Crystal & Case & Functional & Remark & Result \\
\hline
Co native oxide surface model: wurtzite CoO(0001), 5.7 OH/nm², all bridging & reaction [C6H6N]* + Hf(NMe2)4 → NMe2* + [C6H6N]Hf(NMe2)3 (Hf(NMe2)4 = tetrakis(dimethylamido)hafnium) at a full inhibitor layer of aniline (bound by aniline + OH* → C6H6N* + H2O; 3.6 per nm²), less one molecule per cell,, supercell area of 1.40 nm² & HSE06-D3(BJ)//r2SCAN+rVV10 & not checked against measurements; in the adsorbed product the ligand only bridges to the surface & reaction energy (from the separated reactants to the adsorbed products) -1.16 eV \\
HfO$_{2}$-on-SiO$_{2}$ dielectric stack on the (001) surface of silicon & O atom (bonded to 1 Si at 1.66 Å and 1 Hf at 1.99 Å with an angle of 130°; 2.7 Å from the defect's centre; 2.6 Å into the amorphous SiO2 from the SiO2/HfO2 interface nearest the channel's lower face) at an O vacancy (charge 0; 2.2 Å into the amorphous SiO2 from the Si/SiO2 interface at the channel's lower face) in a stack & r2SCAN ΔSCF on HSE06 geometries & atoms' shifts narrowly missed their lab check; one small model of the interface & core-level O 1s binding-energy shift (relative to the same atom without the defect) -0.25 eV \\
Ta(NH$_{3}$)Br$_{4}$* → Ta(NH$_{2}$)Br$_{4}$* + H* on the N-terminated ε-TaN(10$\bar{1}$1) surface & - & harmonic transition-state theory on r2SCAN+rVV10//rev-vdW-DF2 & the same calculation in rev-vdW-DF2 missed its lab check on barriers; a reactant or product has no intact minimum & log10 of the forward rate constant in s⁻¹ (200 °C) 1.0; log10 of the forward rate constant in s⁻¹ (300 °C) 3.1; log10 of the forward rate constant in s⁻¹ (400 °C) 4.5 \\
Si–Si bond cleavage in the silicon cluster model Si(SiH$_{3}$)F$_{2}$-SiH$_{3}$ by two HF molecules in aqueous solution & explicit solvation by 3 extra waters, 1 molar etchant in preassociated form, associative channel & ωB97M-V/SMD//B3LYP-D4 & this method missed its lab check & electronic energy of the reactant complex relative to the separated reactants -30.8 kJ/mol; electronic energy of the first transition state relative to the separated reactants (Si-F forms) -32.4 kJ/mol; electronic energy of the intermediate relative to the separated reactants (adduct) -35.5 kJ/mol; electronic energy of the second transition state relative to the separated reactants (Si-Si breaks and 3 H transfers) 36.5 kJ/mol; electronic energy of the product complex relative to the separated reactants -178.8 kJ/mol \\